Task: estimate the r2SCAN+rVV10 result for CsBaTaS4 (space group P21/m).
Answer: computed least direct gap with spin-orbit coupling 3.04 eV

Q: What does DFT-r2SCAN give for Cs2RbK2ReO6 (space group C2/m)?
A: The computed least direct gap with spin-orbit coupling is 2.61 eV.

Task: estimate the r2SCAN+rVV10 result for K2NiTe2 (space group Immm).
Answer: computed least direct gap with spin-orbit coupling 0.92 eV

Q: What does r2SCAN+rVV10 give for K2Na2HgP2 (space group R-3m)?
A: The computed least direct gap with spin-orbit coupling is 1.28 eV.

Task: estimate the r2SCAN+rVV10 result for LuYTe3 (space group C2).
Answer: computed least direct gap with spin-orbit coupling 1.44 eV

Task: estimate the DFT-r2SCAN result for PbYAgF6 (space group P-31c).
Answer: computed least direct gap with spin-orbit coupling 3.61 eV

Task: estimate the r2SCAN+rVV10 result for InGaSnF6 (space group P3m1).
Answer: computed least direct gap with spin-orbit coupling 3.27 eV

Q: What does DFT-r2SCAN give for KTlH2Cl4 (space group I422)?
A: The computed least direct gap with spin-orbit coupling is 4.06 eV.

Q: What does r2SCAN+rVV10 give for C7H19IN2 (space group P21)?
A: The computed least direct gap with spin-orbit coupling is 4.93 eV.

Q: What does DFT-r2SCAN give for Cs2PtC2 (space group P-3m1)?
A: The computed least direct gap with spin-orbit coupling is 0.99 eV.

Task: estimate the r2SCAN+rVV10 result for SrCaZnSbAs (space group Cmc21).
Answer: computed least direct gap with spin-orbit coupling 0.56 eV

Q: What does r2SCAN+rVV10 give for CsRbAg2HfTe4 (space group P2)?
A: The computed least direct gap with spin-orbit coupling is 1.99 eV.